Calculated properties

C49 hafnium disilicide
functional: DFT-r2SCAN
remark: not checked against measurements
squared Drude plasma frequency (ħω_p)² along a: 18.4 eV²
squared Drude plasma frequency (ħω_p)² along b: 7.29 eV²
c-axis Drude plasma energy squared: 21.7 eV²

In-Ga-Zn oxide (amorphous, 1:3:2 metal atomic ratio), O atom (bonded to 3 Ga and 1 Zn; to 2 Ga and 1 Zn without the defect; 1.85 Å from the defect) at an O vacancy (charge +2; the missing O was bonded to 3 Ga; nearest metals Ga at 1.9 Å, Ga at 1.9 Å, Ga at 2.4 Å, Zn at 2.7 Å and Zn at 3.1 Å)
functional: LAK on r²SCAN geometries
remark: such values missed their lab check; a learned potential made the glass
oxygen-17 quadrupolar coupling C_Q: -3.04 MHz

O-site F dopant in amorphous InGaZnO (In/Ga/Zn = 5/1/6), at the oxygen site bound to zinc at 1.90 and 1.93 Å and to indium at 2.09 Å before defect formation
functional: DFT-HSE06
remark: a learned potential made the glass; not checked against measurements; one site in one model; includes a lasting rearrangement of the glass
reaction energy Er for occupying the vacant O site from ½F₂ (charge state going from 0 to +1, electron chemical potential at the CBM, negative if downhill): -4.62 eV
reaction energy Er for occupying the vacant O site from ½F₂ (charge state going from +2 to +1, electron chemical potential at the CBM, negative if downhill): -4.29 eV

zincblende gallium monoarsenide (F4̄3m), Ti atom occupying a Ga lattice site (TiGa), N_defect = 1e20 cm^-3, charge state +1, free-carrier scattering omitted
functional: HSE06 (partly with r²SCAN force constants) + T-matrix and Boltzmann transport
remark: the same calculation in r2SCAN missed its lab check on dopants that give free carriers; from a small supercell, whose images affect the defect strongly
LTC at 300 K with the defect modelled solely by its mass difference ΔM: 44.0 W m-1 K-1

bare α-Al2O3(0001), etch step F2(g) → F (on 1 Al) + F (on 1 O) (F2 breaking its F-F bond), 1.37 nm² cell
functional: r²SCAN+rVV10
remark: charges from the smooth valence density
sum of the Bader charges of the atoms from the gas phase (products adsorbed): -1.04 e

bare Ru(0001) surface, reaction RuCp2 → C10H9Ru* + H* (by C-H scission; RuCp2 = bis(cyclopentadienyl)ruthenium) at a full inhibitor layer of 3-hexyne (bound by hexyne → C6H9* + ½ H2; 3.2 per nm²), less one molecule per cell,, surface cell area 1.57 nm²
functional: r²SCAN+rVV10
remark: an unconfirmed saddle
net Bader charge of the reacting C atom at the TS: -0.24 e
net Bader charge of the reacting H atom at the TS: -0.02 e

TiO₂:W (anatase, 2 W in place of Ti plus 1 vacant Ti site per 8 f.u.), relaxed to zero stress, lowest-energy configuration sampled, SG P2
functional: HSE06 on r²SCAN+rVV10 geometries
remark: not checked against measurements
calculated E_gap: 3.23 eV

a-InGaZnO₄ obtained at a quenching rate of 3 K ps⁻¹, O atom (bonded to 1 In, 1 Ga and 1 Zn; 3.34 Å from the defect) at interstitial H (charge +1; as a hydroxyl; nearest metals Ga at 2.3 Å, Ga at 2.6 Å, In at 2.8 Å, In at 3.1 Å and In at 3.1 Å)
functional: HSE06 on r²SCAN geometries
remark: such values missed their lab check; a learned potential made the glass
oxygen-17 quadrupolar coupling C_Q: 5.80 MHz